At the r²SCAN level, La4Ti3O12 in R-3, no. 148 shows a formation energy from the elements of -3.71 eV atom⁻¹.
According to rev-vdW-DF2, ZrTaSnS6 in Cm, no. 8 (-0.5% biaxial strain in the (001) plane) has a V/N of 21.7 Å³ per atom.
According to r²SCAN, In2Ga3P4As in Cm has a V/N of 22.8 Å³ per atom.
According to r2SCAN+rVV10, Ti3Au in P4/mmm (remark: doubtful: it includes the strain energy of another functional's geometry) has a formation energy from the elements of -0.26 eV atom⁻¹.